[PBEsol] TaLaSbO6 (P312, No. 149): calculated density = 6.889 g/cm^3, avg. NN distance r_NN = 2.066 Å, unit cell dimension a = 5.445 Å, lattice parameter c = 5.048 Å, average of the 6 shortest interatomic distances from the Ta site = 2.006 Å